DFT results

Compound	System	Method	Remark	Result
amorphous SiO2 with a surface OH concentration of 4.1 × 10¹⁴ cm⁻²	etch step (*O)3SiF + CH3F(g) → (*O)2SiF2 + *OCH3 (CH3F breaking the Si-O back bond), attack on the 1.63 Å bond of the Si with pre-reaction bonds to F (1.58 Å) and O (1.60, 1.61, 1.63 Å), in a cell of 1.45 nm²	HSE06-D3(BJ)//r2SCAN+rVV10 with a ωB97M-V cluster correction	not checked against measurements; one patch of a glass that a learned potential made; one site of one small amorphous model; the reference surface relaxed to a lower form; the surface is metastable, as it has a lower form	ΔE_ads prior to reaction (< 0 when bound) -0.37 eV; reaction energy ΔEr (product relative to isolated reactants) -1.42 eV
Si(100)(2×1)-H, one H atop each dimer atom	etch step H2O2(g) → H2O (near the surface, with no covalent bond to it) + O (on its neighbour Si and the site's own Si), with the surface's Si-Si (the named bond) parted (the first reaction of H2O2 near the Si-Si back bond of (*Si)2SiF2; once the site has reacted with 1 HF), lateral cell area of 1.18 nm²	HSE06-D3(BJ)//r2SCAN+rVV10 with a CCSD(T) cluster correction	not checked against measurements	ΔE_ads before reaction (negative if bound) -0.29 eV; ΔE from the separated reactants to the product -5.75 eV